Task: estimate the r²SCAN's bands fitted to HSE06's (with spin-orbit coupling) result for NaGe₃P₃ in Pmc2₁ (temperature: 300, bands: hse06, carriers: holes, doping: 19).
Answer: band gap of the bands used, in HSE06 with spin-orbit coupling 2.01 eV

Q: What does r²SCAN's bands fitted to HSE06's (with spin-orbit coupling) give for InGeSe in R3̄m?
A: The band gap of the bands used, in HSE06 with spin-orbit coupling is 0.72 eV.